Computed values

r2SCAN+U predicts that BaLaCuCoO5 [P4mm] has an electron density-of-states effective mass of 2.1 m₀, an effective density of states at the conduction band edge at room temperature of 7.8e+19 cm⁻³, a ΔE to next CB (same spin) of 1.01 eV, a m$_h$* of 0.60 m₀, a density-of-states mass m$_d$* for holes of 2.7 m₀ and a N$_v$ at room temperature of 1.1e+20 cm⁻³. DFT (r2SCAN) predicts that Mg3CuGa3 [C2/m] has an imaginary part of the interband dielectric function at 0.5 eV of 86, an imaginary part of the interband dielectric function at 0.75 eV of 49, an imaginary part of the interband dielectric function at 1 eV of 37, an imaginary part of the interband dielectric function at 1.25 eV of 28, an imaginary part of the interband dielectric function at 1.5 eV of 24 and an imaginary part of the interband dielectric function at 2 eV of 21. DFT (r2SCAN) gives Bi$_3$O$_2$F$_5$ [Pnma] an electron effective mass along b of 0.63 m₀, an electron mass parallel to the a-axis of 0.81 m₀ and a c-axis electron effective mass of 0.96 m₀. DFT (r2SCAN) gives Al$_2$Zn$_2$Sr [I4/mmm] an EFG tensor eigenvalue V$_{zz}$ for Sr of 2.51 ×10²¹ V/m², an EFG asymmetry parameter η at the Sr site of 0.00, a Sr NQCC (absolute value) of 18.5 MHz, a highest Sr NQR frequency of 3.08 MHz, an EFG tensor eigenvalue V$_{zz}$ for Zn of -1.16 ×10²¹ V/m² and an EFG asymmetry parameter η at the Zn site of 0.00.